DFT results

Formula  Space group  System  Functional  Remark  Result
2H-tungsten(IV) selenide  -  N incorporated on the Se sublattice, total spin moment of 1 μB in the 0 charge state and 0 μB in the -1 charge state  HISS  such values missed their lab check  emission linewidth at 0 K for electron capture by the 0 charge state 0.06 eV; PL FWHM (0 K, hole capture, initial charge -1) 0.06 eV
2H-aluminium nitride  -  native N interstitial, total spin moment of 1 μB in the -2 charge state and 0 μB in the -3 charge state  DD-r2SCAN  one charge is never the lowest (negative U); such values missed their lab check  PL FWHM (0 K, hole capture, initial charge -3) 0.64 eV
zinc-blende GaAs  F-43m  Rh on Ga's site, net spin 0 μB at charge +2 and 1 μB at charge +1  DFT (r2SCAN)  one charge would lose its carrier to a band; such values missed their lab check  emission linewidth at 0 K for electron capture by the +2 charge state 0.11 eV
B4 zinc monoxide  -  In incorporated on the Zn sublattice next to an O vacancy defect, total spin moment of 1 μB in the +2 charge state and 0 μB in the +1 charge state  HISS  one charge is never the lowest (negative U); the pair isn't bound at some charges; such values missed their lab check  emission linewidth at 0 K for electron capture by the +2 charge state 0.39 eV
α-aluminum(III) oxide  -  Ag incorporated on the Al sublattice, total spin moment of 2 μB in the 0 charge state and 1 μB in the -1 charge state  DFT (r2SCAN)  such values missed their lab check  emission linewidth at 0 K for electron capture by the 0 charge state 0.65 eV; PL FWHM (0 K, hole capture, initial charge -1) 0.60 eV
monoclinic hafnium(IV) oxide  -  F incorporated on the O sublattice next to Ti incorporated on the Hf sublattice, O sublattice position coordinated by 3 Hf atoms, mean separation 2.08 Å, total spin magnetization 0 μB (charge state +1), 1 μB (charge state 0), metastable state of the 0 defect  DFT (r2SCAN)  the host also self-traps holes; such values missed their lab check  PL FWHM (0 K, hole capture, initial charge 0) 0.53 eV
4H-carborundum  No. 186  As incorporated on the Si sublattice next to a Si vacancy defect, one Si(h) and one Si(k) site, total magnetic moment 3 μB in charge state 0 and 2 μB in charge state -1, metastable configuration for charge -1  hybrid DFT (HSE06)  the same atoms are lower as another defect; the spin is unsure; such values missed their lab check  emission linewidth at 0 K for electron capture by the 0 charge state 0.31 eV; PL FWHM (0 K, hole capture, initial charge -1) 0.36 eV
rutile TiO2  P42/mnm  vanadium (V, which isn't a vacancy) on Ti's site, net spin 0 μB at charge +1 and 1 μB at charge 0  DD-r2SCAN  depends on the cell's size; the host also self-traps holes; such values missed their lab check  PL FWHM (0 K, hole capture, initial charge 0) 0.45 eV
argutite (germanium(IV) oxide)  -  Ir incorporated on the Ge sublattice, total spin moment of 2 μB in the +1 charge state and 1 μB in the 0 charge state  DD-r2SCAN  such values missed their lab check  emission linewidth at 0 K for electron capture by the +1 charge state 0.58 eV; PL FWHM (0 K, hole capture, initial charge 0) 0.57 eV
zincblende zinc monoselenide  -  Ti incorporated on the Zn sublattice, total spin moment of 1 μB in the +1 charge state and 2 μB in the 0 charge state  DFT (r2SCAN)  such values missed their lab check  emission linewidth at 0 K for electron capture by the +1 charge state 0.18 eV; PL FWHM (0 K, hole capture, initial charge 0) 0.18 eV
diamond cubic elemental silicon  No. 227  Ge at a substitutional site next to N at a substitutional site, total spin moment of 0 μB in the +1 charge state and 1 μB in the 0 charge state  HISS  such values missed their lab check  PL FWHM (0 K, hole capture, initial charge 0) 0.07 eV
indium gallium zinc oxide  No. 10  Hf incorporated on the In sublattice next to a native O interstitial, cations ordered, In site, first shell of 6 O with mean distance 2.19 Å, m_tot = 1 μB at q = +2 and 0 μB at q = +1  DD-r2SCAN  such values missed their lab check  emission linewidth at 0 K for electron capture by the +2 charge state 0.57 eV